formula; case; functional; remark; result
the reaction Si2H6* → SiH3SiH2* + H* on Si-terminated IrSi(011) (axes b < a < c) precovered with 4.4 PF3 per nm²; 1.57 nm² cell; harmonic transition-state theory on optB88-vdW//rev-vdW-DF2; "the same calculation in rev-vdW-DF2 missed its lab check on clean surfaces' barriers; the surface itself rearranges; a bond is so stretched that an adsorbate may be little more than its pieces; the saddle has no imaginary mode on a rigid slab"; log10 of the reverse reaction rate per site in s⁻¹ at unit coverages and 300 °C 10.0
H loss from cyclo[C(CH2CH3)CH2CH2CH2CH]* to the surface, giving cyclo[C(CH2CH3)CH2CH2CHCH]* + H*, on Co/Si-terminated CoSi2(110); -; harmonic transition-state theory on RPBE//rev-vdW-DF2; -; "log10 of the reverse reaction rate per site in s⁻¹ at unit coverages and 300 °C 8.5; log10 of the probability of reaction per surface impingement from the gas at 300 °C -14.4"
surface reaction SiH3Cl* → SiH3* + Cl* on nickel-terminated δ-Ni2Si(100) (axes b < a < c) precovered with 13.4 silicon atoms/nm²; 1.05 nm² surface supercell; harmonic transition-state theory on r²SCAN+rVV10//rev-vdW-DF2; "the same calculation in rev-vdW-DF2 missed its lab check on clean surfaces' barriers; the surface itself rearranges"; log10 of the reverse reaction rate per site in s⁻¹ at unit coverages and 300 °C -8.5
reaction Ir(CH2CHCHCH2)(Cp)* + O* → Ir(cyclo[CCHCHCHCH])(CH2CHCHCH2)* + OH* on Ir(211); -; harmonic transition-state theory on r²SCAN+rVV10//rev-vdW-DF2; "the same calculation in rev-vdW-DF2 missed its lab check on barriers; an adsorbate's ring lies on the surface, and has nearly left its metal; the barrier may be far too high, as the path may not begin at the reactant's lowest pose"; log10 of the reverse reaction rate per site in s⁻¹ at unit coverages and 300 °C -14.8
the reaction HfCp2N* → HfCpN* + (Cp)* on Hf/N-terminated HfN(100); -; harmonic transition-state theory on optB88-vdW//rev-vdW-DF2; the same calculation in rev-vdW-DF2 missed its lab check on barriers; log10 of the reverse reaction rate per site in s⁻¹ at unit coverages and 300 °C 9.1
elementary step *SiCl3I → *SiCl3 + *I on the Si/Ti-terminated (131) facet of TiSi2 (C54 structure, a < b < c); -; harmonic transition-state theory on r²SCAN+rVV10//rev-vdW-DF2; "the same calculation in rev-vdW-DF2 missed its lab check on barriers; it probably has a faster way to split"; "log10 of the reverse reaction rate per site in s⁻¹ at unit coverages and 300 °C -0.3; log10 of the probability of reaction per surface impingement from the gas at 300 °C 0.0"
conversion of adsorbed Al(CH3)2Cl and adsorbed Ti(CH3)Cl3 into adsorbed Al(CH3)2Cl2 and adsorbed Ti(CH3)Cl2 on Al-terminated Al3Ti(110); -; harmonic transition-state theory on r²SCAN+rVV10//rev-vdW-DF2; "the same calculation in rev-vdW-DF2 missed its lab check on barriers; may include the slab's own magnetism; further bonds break past the saddle"; log10 of the reverse reaction rate per site in s⁻¹ at unit coverages and 300 °C 7.3
reaction AlCpI2* → AlCpI* + I* on Al/Cu-terminated θ-CuAl2(101); -; harmonic transition-state theory on optB88-vdW//rev-vdW-DF2; "the same calculation in rev-vdW-DF2 missed its lab check on barriers; a lower minimum than the products' lies just after the saddle"; log10 of the reverse reaction rate per site in s⁻¹ at unit coverages and 300 °C 13.0